Ga₂InO₆Sc (R3, #146), pressurized to 6 GPa; PBE; mean electron mass 0.31 electron masses
Ta2O5 (Cmmm), +0.5% biaxial strain in the (100) plane; r2SCAN+rVV10 (remark: doubtful); mean electron mass 0.43 electron masses
Cd₂Mg₃S₃Se₃Zn (Cm, #8); GLLB-SC; mean electron mass 0.21 electron masses
O₈TiZr₃ (I4̄2m, #121); r2SCAN; mean electron mass 2.74 electron masses
CdLaO₄Sc (I4mm, #107); r2SCAN; mean electron mass 0.70 electron masses
cubic perovskite CdCsF₃ (Pm3̄m, #221); PBEsol; mean electron mass 0.40 electron masses
Al₂B₂O₇Sr (R32, #155); PBEsol; mean electron mass 0.54 electron masses
GeSSeSn (Pm, #6), -2% (001) biaxial strain; rev-vdW-DF2; mean electron mass 0.24 electron masses